DFT results

r²SCAN+rVV10 run on perovskite-structured CdSnO3, sp. gr. Pnma, zero external stress (remark: not checked against measurements) finished: fraction of O character at the top of the valence band = 0.88, fraction of Cd character at the top of the valence band = 0.11, O weight at the conduction band minimum (CBM) = 0.39, Cd weight at the conduction band minimum (CBM) = 0.33, Sn weight at the conduction band minimum (CBM) = 0.29
r²SCAN+rVV10 run on rutile TiO2 with 1 Ti replaced by Ga and 1 by Sb in a supercell of 8 formula units, stress-free orthorhombic cell (Imm2), most stable ordering examined (remark: not checked against measurements) finished: fraction of O character at the top of the valence band = 0.99, Ti weight at the conduction band minimum (CBM) = 0.75, O weight at the conduction band minimum (CBM) = 0.13, Ga weight at the conduction band minimum (CBM) = 0.06, Sb weight at the conduction band minimum (CBM) = 0.06
r²SCAN+rVV10 run on perovskite SrTiO3 with 3 Zr for Ti in 8 formula units, one quasi-random cell, stress-free, space group P1 (remark: not checked against measurements) finished: fraction of O character at the top of the valence band = 0.97, Ti weight at the conduction band minimum (CBM) = 0.89, O weight at the conduction band minimum (CBM) = 0.08
r²SCAN+rVV10 run on RP-type layered perovskite Sr5Ti4O13, (001) film at +2% biaxial strain, space group Cmc21 (remark: not checked against measurements) finished: fraction of O character at the top of the valence band = 0.98, Ti weight at the conduction band minimum (CBM) = 0.90, O weight at the conduction band minimum (CBM) = 0.06
r²SCAN+rVV10 run on rutile TiO2, (111) film strained 25% of the way to the lattice of MoO2, space group C2/c (remark: not checked against measurements) finished: fraction of O character at the top of the valence band = 0.96, Ti weight at the conduction band minimum (CBM) = 0.96
r²SCAN+rVV10 run on anatase-type TiO2 doped with 1 Ti-site Ca and 2 O-site F per 8 formula units, lowest-energy arrangement identified, zero stress, space group P-42m (remark: not checked against measurements) finished: fraction of O character at the top of the valence band = 0.92, fraction of F character at the top of the valence band = 0.05, Ti weight at the conduction band minimum (CBM) = 0.98
r²SCAN+rVV10 run on NaCl-type MgO with 2 Be substituted for Mg per 16 formula units, single SQS, (111) film under -2% biaxial strain, space group P1 (remark: not checked against measurements) finished: fraction of O character at the top of the valence band = 0.97, O weight at the conduction band minimum (CBM) = 0.50, Mg weight at the conduction band minimum (CBM) = 0.38, Be weight at the conduction band minimum (CBM) = 0.12
r²SCAN+rVV10 run on perovskite-structured SrHfO3, (001)-oriented film under +1% biaxial strain, Pnma phase (remark: not checked against measurements) finished: fraction of O character at the top of the valence band = 0.93, Hf weight at the conduction band minimum (CBM) = 0.82, Sr weight at the conduction band minimum (CBM) = 0.12, O weight at the conduction band minimum (CBM) = 0.06
r²SCAN+rVV10 run on perovskite SrHfO3 with 4 Ca for Sr in 8 formula units, one quasi-random cell, stress-free, space group Pm (remark: not checked against measurements) finished: fraction of O character at the top of the valence band = 0.93, fraction of Hf character at the top of the valence band = 0.05, Hf weight at the conduction band minimum (CBM) = 0.83, O weight at the conduction band minimum (CBM) = 0.07, Sr weight at the conduction band minimum (CBM) = 0.06
r²SCAN+rVV10 run on rutile TiO2, (101) film clamped to the lattice of RuO2, space group P21/c (remark: not checked against measurements) finished: fraction of O character at the top of the valence band = 0.97, Ti weight at the conduction band minimum (CBM) = 0.96
r²SCAN+rVV10 run on perovskite SrHfO3 with 1 substitutional Sr_Hf and 1 V_O in 8 formula units, most favorable arrangement found, P1 symmetry, no external stress (remark: not checked against measurements) finished: fraction of O character at the top of the valence band = 0.89, fraction of Sr character at the top of the valence band = 0.07, fraction of Hf character at the top of the valence band = 0.05, Sr weight at the conduction band minimum (CBM) = 0.44, Hf weight at the conduction band minimum (CBM) = 0.31, O weight at the conduction band minimum (CBM) = 0.25
r²SCAN+rVV10 run on Ti-site-substituted CaTiO3 in the perovskite structure (7 Sn per 8 f.u.), one SQS realization, zero-stress geometry, s.g. P-1 (remark: not checked against measurements) finished: fraction of O character at the top of the valence band = 0.93, O weight at the conduction band minimum (CBM) = 0.50, Sn weight at the conduction band minimum (CBM) = 0.37, Ca weight at the conduction band minimum (CBM) = 0.09
r²SCAN+rVV10 run on anatase TiO2 with 1 Al for Ti and 1 Sb for Ti in 16 formula units, lowest arrangement found, stress-free, space group Pmm2 (remark: not checked against measurements) finished: fraction of O character at the top of the valence band = 0.96, Ti weight at the conduction band minimum (CBM) = 0.98
r²SCAN+rVV10 run on perovskite-structured LaErO3, sp. gr. Pnma, zero external stress (remark: not checked against measurements; 4f levels left out) finished: fraction of O character at the top of the valence band = 0.85, fraction of Er character at the top of the valence band = 0.10, fraction of La character at the top of the valence band = 0.06, La weight at the conduction band minimum (CBM) = 0.64, Er weight at the conduction band minimum (CBM) = 0.33
r²SCAN+rVV10 run on perovskite-structured LaAlO3, C2/c phase, (001) film, biaxial strain of 0% (remark: not checked against measurements; its symmetry isn't settled) finished: fraction of O character at the top of the valence band = 0.96, La weight at the conduction band minimum (CBM) = 0.87, O weight at the conduction band minimum (CBM) = 0.12
r²SCAN+rVV10 run on Sr-site-substituted SrTiO3 in the perovskite structure (3 Ba per 4 f.u.), lowest arrangement found, (111) film at +2% biaxial strain, space group Pm (remark: not checked against measurements; for one orientation of the dopants) finished: fraction of O character at the top of the valence band = 0.99, Ti weight at the conduction band minimum (CBM) = 0.87, O weight at the conduction band minimum (CBM) = 0.11
r²SCAN+rVV10 run on rutile cell of 8 TiO2 formula units with 2 Ti replaced with Gd and 1 O atom removed, most favorable arrangement found, C2 symmetry, no external stress (remark: not checked against measurements; 4f levels left out) finished: fraction of O character at the top of the valence band = 0.99, Ti weight at the conduction band minimum (CBM) = 0.93, O weight at the conduction band minimum (CBM) = 0.05
r²SCAN+rVV10 run on perovskite SrTiO3 with 1 Zr for Ti in 4 formula units, (001) film clamped to the lattice of LaNiO3, space group P4 (remark: not checked against measurements; for one orientation of the dopants) finished: fraction of O character at the top of the valence band = 0.96, Ti weight at the conduction band minimum (CBM) = 0.96
r²SCAN+rVV10 run on TiO2 (anatase, 8 f.u.) with N on 1 of the O sites and 1 H in interstitial positions, energetically most favorable arrangement found, stress-free monoclinic cell (Cm) (remark: not checked against measurements) finished: fraction of O character at the top of the valence band = 0.47, fraction of N character at the top of the valence band = 0.40, fraction of Ti character at the top of the valence band = 0.12, Ti weight at the conduction band minimum (CBM) = 0.97
r²SCAN+rVV10 run on anatase TiO2, (112) film at +1% biaxial strain, space group C2/c (remark: not checked against measurements) finished: fraction of O character at the top of the valence band = 0.98, Ti weight at the conduction band minimum (CBM) = 0.98
r²SCAN+rVV10 run on perovskite SrTiO3/CaTiO3 (111) superlattice, 3/1 cation-layer sequence, zero stress, sp. gr. P1 (remark: not checked against measurements) finished: fraction of O character at the top of the valence band = 0.97, Ti weight at the conduction band minimum (CBM) = 0.92, O weight at the conduction band minimum (CBM) = 0.05
PBEsol run on TiO2 (anatase, 8 f.u.) with 2 of the Ti sites occupied by Ba and 2 of the O sites vacant, lowest-energy arrangement identified, zero stress, space group P-1 (remark: not checked against measurements; the anatase cell is probably only metastable) finished: fraction of O character at the top of the valence band = 0.93, fraction of Ti character at the top of the valence band = 0.05, Ti weight at the conduction band minimum (CBM) = 0.96
r²SCAN+rVV10 run on TiO2 (anatase, 16 f.u.) with Sc on 1 of the Ti sites and 1 H in interstitial positions, unstressed, most stable arrangement identified, Pm space group (remark: not checked against measurements) finished: fraction of O character at the top of the valence band = 0.97, Ti weight at the conduction band minimum (CBM) = 0.97
r²SCAN+rVV10 run on anatase TiO2 with 2 Sc for Ti and 1 O vacancy in 24 formula units, lowest arrangement found, stress-free, space group Pmm2 (remark: not checked against measurements) finished: fraction of O character at the top of the valence band = 0.96, Ti weight at the conduction band minimum (CBM) = 0.97